Calculated properties

1. Ti2IrIn (P4/nmm): PBEsol density 9.91 g/cm3, E_compound − E_competing phases 82 meV atom⁻¹, electronic DOS g(E_F) 0.72 per eV per atom
2. GeSi2O6 (C2, No. 5): r2SCAN+rVV10 CB to CB+1 separation ΔE at the CBM k-point 3.78 eV, minimum VB1–VB2 splitting over states near the VBM 0.08 eV, effective hole mass m_h* along the direction of smallest mass 3.34 m₀, maximum eigenvalue of the hole effective-mass tensor 12 m₀, depth of the highest opposite-spin valence state below the valence band maximum 0.00 eV, energy separation between the highest and second-highest valence bands at the VBM k-point 0.32 eV